DFT results

At the PBEsol+DMFT level, a Cl_{O} center (next to 2 Al) in brownmillerite-type Ca2MnAlO5 (1 out of 20) shows a largest lasting moment of a d shell in the paramagnet of 4.286 μB and a largest instantaneous moment of a d shell of 4.364 μB.

According to PBEsol, the (010) surface of In5N2P3 (space group Cm) (5.8 Å film) has an electron affinity of 4.43 eV.

According to PBEsol, In2F3(110) (space group C2/m) (8.2-Å-thick slab) has a calculated band gap of 1.48 eV.

According to mBEEF, a neutral Te_{i} center in 2H-niobium(IV) telluride (24-atom supercell) has a density of states within about 0.4 eV of the Fermi level of 0.429 states/eV per atom.

According to LDA, a Ge_{Sn} center in antiperovskite Ca3SnO (space group Pm-3m) (1 out of 8) (remark: doubtful: it includes the strain energy of another functional's geometry) has a substitution energy of 0.33 eV.

According to PBEsol, a Cd_{Zn} center in SrIrZnO5 (space group C2/c) (1 out of 4) has a density of states within about 0.4 eV of the Fermi level of 0.611 states/eV per atom, a spin polarisation near the Fermi level of -3.78 %, a net spin moment of the cell of 5.381 μB and a largest spin moment on one atom of 0.575 μB.

At the PBEsol level, Ir substituting for Rh (site 3 of 3) in LaRh3 (space group C2/m) (1 in 27) shows a density of states within about 0.4 eV of the Fermi level of 0.991 states/eV per atom.

At the r2SCAN+D4 level, Ag3Cl4F2 (space group Imm2) shows a density of states within about 0.4 eV of the Fermi level of 0.640 states/eV per atom.

According to r2SCAN, a neutral V_{Ag} center in La3RhAg2In3 (space group P31m) (27-atom supercell) has a density of states within about 0.4 eV of the Fermi level of 0.849 states/eV per atom.

At the PBEsol level, a Cd_{Sn} center in AgCu4Sn (space group F-43m) (1 out of 4) shows a density of states within about 0.4 eV of the Fermi level of 0.362 states/eV per atom.

At the LDA level, a neutral V_{Se} center in Na2Ga2O2SSe (space group Pm) (32-atom cell, μi = μi(pure element)) (remark: doubtful: it includes the strain energy of another functional's geometry) shows a formation energy of 2.62 eV.

According to PBEsol, V3SiC(001) (space group Pnma) (22.2-Å-thick slab) has a surface energy of 2.99 J/m².

According to r2SCAN+rVV10, a Co_{Hf} center in HfS3 (hafnium trisulphide) (space group P2_1/m) (1 out of 8) has a lattice constant a of 5.078 Å, a lattice constant b of 3.599 Å, a lattice constant c of 9.013 Å, a mean distance from the doped site to its 8 nearest neighbours of 2.647 Å and a change in volume per atom of -0.088 %.

At the r2SCAN+rVV10 level, the (100) surface of LaCuNiGe2 (space group P4/nmm) (8.4 Å film) shows a work function of 4.04 eV.

According to SCAN+rVV10, Mo2InGaO8 (space group C2) (remark: doubtful: it includes the strain energy of another functional's geometry) has a formation energy of -2.00 eV per atom.

At the HSE06+D3 level, ZrOHBr (space group R3m) shows a calculated band gap of 4.58 eV.

At the r2SCAN level, Lu substituting for Ba (10-fold site) in BaIrO3 (space group C2/c) (1 in 6) shows a density of states within about 0.4 eV of the Fermi level of 0.555 states/eV per atom.

According to r2SCAN, Hf4Ta4GaSi3 (space group P2) has a transverse speed of sound in a polycrystal of 3.136 km/s and an elastic Debye temperature of 398.9 K.

According to BEEF-vdW, Ti2Bi (space group I4/mmm) has a density of states within about 0.2 eV of the Fermi level of 1.229 states/eV per atom.

According to r2SCAN+D3(BJ), a freestanding sheet of NbW2MoS8 (space group Pm) (1 layer thick) has a cleavage energy of 0.49 J/m².

According to HSE06, PtNi2 (space group C2/m) has a density of states within about 0.4 eV of the Fermi level of 0.380 states/eV per atom, a spin polarisation near the Fermi level of -44.55 % and a largest spin moment on one atom of 1.214 μB.

According to PBEsol, a neutral Li vacancy in LiCuAl2Se4 (space group I-42m) (32-atom cell) has a calculated widest gap near the Fermi level of 1.381 eV and a calculated gap between filled and empty levels of 0.000 eV.

According to r2SCAN, a neutral V_{O} center (site 5 of 5) in gamma-lead tetragermanate (28-atom cell, μi = μi(pure element)) has a formation energy of 3.89 eV.

At the mBEEF level, CaHf11Al4N4 (space group Cm) shows a density of states within about 0.4 eV of the Fermi level of 0.493 states/eV per atom.

According to WC, vanadium on the Si site (site 1 of 3) in Fe11Si5 (space group Pm-3m) (x_V = 20%) has a density of states within about 0.4 eV of the Fermi level of 0.783 states/eV per atom, a spin polarisation near the Fermi level of 35.89 %, a net spin moment of the cell of 13.03 μB and a largest spin moment on one atom of 2.480 μB.

According to LDA, RbK4CuSb2(10-10) (space group R-3m) (8.5-Å-thick slab) (remark: doubtful: it includes the strain energy of another functional's geometry) has a surface energy of 0.52 J/m².

According to MGGAC, a neutral V_{Al} center (site 2 of 6) in Al6As5Sb (space group Pm) (24-atom supercell) (remark: doubtful: the moment doesn't fit the electron count, so bands are partly filled on this k-mesh) has a net spin moment of the cell of 2.369 μB and a largest spin moment on one atom of 0.305 μB.

At the HSE06 level, a Zn_{Al} center (next to 4 P) in Al4NP3 (space group Amm2) (1 out of 24) shows a substitution energy of 2.09 eV.

According to r2SCAN, the (001) surface of RuAsSe (space group P21/c) (8.5 Å film) has a surface energy of 0.93 J/m².

At the r2SCAN level, Sn substituting for Al (2-fold site) in BaNi2Al9 (space group P6/mmm) (1 in 18) shows a density of states within about 0.4 eV of the Fermi level of 0.364 states/eV per atom.

At the r2SCAN+SOC level, an Au_{Ir} center in Hf5Ir3 (space group P6_3/mcm) (x_Au = 16.7%) shows a density of states within about 0.4 eV of the Fermi level of 0.802 states/eV per atom.

According to LDA, a Cl_{Te} center in tetradymite-type Bi2Te2Se (1 out of 14) has a calculated widest gap near the Fermi level of 0.223 eV and a calculated gap between filled and empty levels of 0.000 eV. Measurements on Bi2Te2Se (R-3m) find a band gap of 0.3 eV (n-type).